Calculated properties

reaction Rh(EtCp)(chd)* → Rh(cyclo[C(CHCH3)CHCHCHCH])(chd)* + H* on Rh(111) precovered with 10.2 H per nm², 1.57 nm² cell, chd: 1,3-cyclohexadiene
functional: harmonic transition-state theory on r2SCAN+rVV10//rev-vdW-DF2
remark: the same calculation in rev-vdW-DF2 missed its lab check on clean surfaces' barriers; the slab's lower magnetic state isn't used; may be too fast, as any rise to the separated fragments isn't counted
lg(k<sub>fwd</sub>/s⁻¹) at 200 °C: 11.9
lg(k<sub>fwd</sub>/s⁻¹) at 300 °C: 12.0
lg(k<sub>fwd</sub>/s⁻¹) at 400 °C: 12.1

reaction Ti(cyclo[CCHCHCHCHCH])* → Ti* + cyclo[CCHCHCHCHCH]* on Si-terminated C49-TiSi2(021) (axes a < c < b)
functional: harmonic transition-state theory on rev-vdW-DF2
remark: this method missed its lab check on barriers
lg(k<sub>fwd</sub>/s⁻¹) at 200 °C: -8.2
lg(k<sub>fwd</sub>/s⁻¹) at 300 °C: -4.5
lg(k<sub>fwd</sub>/s⁻¹) at 400 °C: -1.8
log10 of the reverse rate constant in s⁻¹ at 300 °C, per site at unit coverages: 2.7

N<sub>2</sub>H<sub>4</sub>* → NH<sub>2</sub>NH* + H* on Mo(110) precovered with 1.7 (CH<sub>3</sub>)<sub>3</sub>CN/nm², A = 1.75 nm²
functional: harmonic transition-state theory on r2SCAN+rVV10//rev-vdW-DF2
remark: the same calculation in rev-vdW-DF2 missed its lab check on clean surfaces' barriers
lg(k<sub>fwd</sub>/s⁻¹) at 200 °C: 8.8
lg(k<sub>fwd</sub>/s⁻¹) at 300 °C: 9.5
lg(k<sub>fwd</sub>/s⁻¹) at 400 °C: 10.0
log10 of the reverse rate constant in s⁻¹ at 300 °C, per site at unit coverages: -3.8

reaction Ru(dmbd)(CO)3* + O* → Ru(CO)3* + CH3C(CH2)C(CH2)(CH3)O* on Ru(0001) precovered with 7.5 O per nm², 1.59 nm² cell, dmbd: 2,3-dimethylbutadiene
functional: harmonic transition-state theory on rev-vdW-DF2
remark: this method missed its lab check on clean surfaces' barriers; an adsorbed state may be short-lived; the barrier may be too high, as the path starts above the reactants' lowest state; only an estimate, as no saddle converged; may be too fast, as any rise to the separated fragments isn't counted
log10 of the forward rate constant in s⁻¹ at 200 °C, per site at unit coverages: -15.8
log10 of the forward rate constant in s⁻¹ at 300 °C, per site at unit coverages: -10.7
log10 of the forward rate constant in s⁻¹ at 400 °C, per site at unit coverages: -7.1

the reaction CH2N* → CH2* + N* on Al-terminated Al3Ta(110)
functional: harmonic transition-state theory on r2SCAN+rVV10//rev-vdW-DF2
remark: the same calculation in rev-vdW-DF2 missed its lab check on barriers
lg(k<sub>fwd</sub>/s⁻¹) at 200 °C: 0.5
lg(k<sub>fwd</sub>/s⁻¹) at 300 °C: 2.7
lg(k<sub>fwd</sub>/s⁻¹) at 400 °C: 4.3
log10 of the reverse rate constant in s⁻¹ at 300 °C, per site at unit coverages: 1.4

the reaction CH3CH2CH2* → CH3CHCH2* + H* on Si-terminated hexagonal MoSi2(10-11)
functional: harmonic transition-state theory on rev-vdW-DF2
remark: this method missed its lab check on barriers; the surface itself rearranges; the barrier may be too low, as DFT didn't follow the whole path
lg(k<sub>fwd</sub>/s⁻¹) at 200 °C: 0.5
lg(k<sub>fwd</sub>/s⁻¹) at 300 °C: 2.6
lg(k<sub>fwd</sub>/s⁻¹) at 400 °C: 4.0
log10 of the reverse rate constant in s⁻¹ at 300 °C, per site at unit coverages: 0.7

CH<sub>3</sub>NC(CH<sub>3</sub>)NCH<sub>2</sub>* + O* → CH<sub>3</sub>NC(CH<sub>3</sub>)NCH* + OH* step on the (111) surface of Ir
functional: harmonic transition-state theory on optB88-vdW//rev-vdW-DF2
remark: the same calculation in rev-vdW-DF2 missed its lab check on barriers
log10 of the forward rate constant in s⁻¹ at 200 °C, per site at unit coverages: -0.3
log10 of the forward rate constant in s⁻¹ at 300 °C, per site at unit coverages: 2.0
log10 of the forward rate constant in s⁻¹ at 400 °C, per site at unit coverages: 3.7
log10 of the reverse rate constant in s⁻¹ at 300 °C, per site at unit coverages: 5.4

reaction Sc(N(CH3)2)3* → Sc(N(CH3)2)2* + N(CH3)2* on Al/Sc-terminated Al3Sc(111)
functional: harmonic transition-state theory on RPBE//rev-vdW-DF2
lg(k<sub>fwd</sub>/s⁻¹) at 200 °C: 8.8
lg(k<sub>fwd</sub>/s⁻¹) at 300 °C: 9.6
lg(k<sub>fwd</sub>/s⁻¹) at 400 °C: 10.2
log10 of the reverse rate constant in s⁻¹ at 300 °C, per site at unit coverages: 11.6
log10 of the probability of reaction per surface impingement from the gas at 300 °C: -4.5